Calculated properties

CsGeO6I (P312), neutral hydrogen interstitial, 27-atom cell by B1WC => calculated largest Eg near the Fermi energy 1.678 eV, calculated highest occupied to lowest unoccupied eigenvalue gap 1.462 eV, total spin magnetic moment of the cell 1 Bohr magnetons, largest local spin magnetic moment μ_spin 0.189 Bohr magnetons
ScBr2I (C2/m), 2D sheet, 1 layer by rVV10 => cleaving energy 0.25 J/m²
Ti4IrAu (P4/mmm) by PBEsol => lowest zone-center optical phonon frequency (negative if imaginary) 69.52 cm^-1
MoRu5Al4 (P4/mmm) by PBEsol => density of states within about 0.4 eV of the Fermi energy 0.693 states/eV per atom
PdTl2Br2Cl4 (I4/mmm), (100) face, 13.9 Å film by HSEsol => calculated minimum direct energy gap 1.732 eV
Ca6RhPt (Amm2), neutral calcium vacancy (site 2 of 4), 24-atom cell by TM => density of states within about 0.4 eV of the Fermi energy 0.596 states/eV per atom
CuGe2As3 (Imm2), (100) surface, 4.0 Å film by HSE06 => calculated electronic band gap 0.97 eV
HfPtSe3Te (Cm) by HISS (remark: doubtful) => calculated electronic band gap 0.36 eV
MnGa4 (R-3m), Cu substituting for Ga, 1 in 24 by PBEsol => density of states within about 0.4 eV of the Fermi energy 0.362 states/eV per atom, total spin magnetic moment of the cell 0.000 Bohr magnetons, largest local spin magnetic moment μ_spin 0.853 Bohr magnetons
TaWS2Se2, Br substituting for Se (next to 1 Ta and 2 W) in a sheet, 1 in 12 by r²SCAN (remark: doubtful) => WF 5.81 eV
MnPtCu2 (I4/mmm), (100) face, 3.7 Å film by r2SCAN+rVV10 (remark: doubtful) => density of states within about 0.2 eV of the Fermi energy 0.351 states/eV per atom, spin polarisation of the electronic states near the Fermi level 4.54 %
TiVGe (Pnma), (100) face, 9.9 Å film by r²SCAN (remark: doubtful: the cells may be in different spin or electronic states, so their differences needn't come from the stated change) => surface energy 2.82 J/m²
AgGaSeS (Pc) by HSE06 => hole effective mass mh* harmonically averaged over directions 0.439 m_e, AgGaS2–AgGaSe2 mixing energy (Pna21 endmembers as reference) 4.519 meV atom⁻¹
Ca4PbTe5 (I4/mmm), (100) face, 9.0 Å film by LDA (remark: doubtful: it includes the strain energy of another functional's geometry) => surface energy 0.66 J/m²
Zr3O (P6322) by SG4 => density of states within about 0.4 eV of the Fermi energy 0.686 states/eV per atom
V3S4 (P63/m), phosphorus incorporated on the sulfur sublattice (4-fold site), 1 in 16 by OFR2 => density of states within about 0.4 eV of the Fermi energy 0.577 states/eV per atom